At the RPA@r²SCAN level, ordered Ta1.5Nb0.5NiSi2 (space group Cm) shows a ΔH_mix relative to Nb2NiSi2 (Immm) and Ta2NiSi2 (Immm) of 7.084 meV per atom.